Computed values

AgCuZnGeTe4 (space group I-4)
functional: r²SCAN+rVV10
formation energy of the most stable exchange antisite pair: -0.03 eV

O24 Pb8 Ti3 Zr5 (space group Pm), N(i)
functional: the study of a defect in HSE06 (in r²SCAN's lattice)
E_C − E_D (HSE06): 2.16 eV
HSE06 defect acceptor level above the VBM: 1.80 eV
deepest defect energy level above the VBM or below the CBM, whichever is closer (DFT-HSE06): 1.80 eV

Hg2 In1 Zr5 (space group I4/mmm)
functional: r2SCAN
magnetic moment: 0.00 μ_B/atom

As7 Ca8 F8 Ge1 Mg8 O32 (space group C2)
functional: r²SCANh
crystallographic density D_x: 3.80 g/cc
signed distance to the hull of all other phases (positive above): 26 meV/atom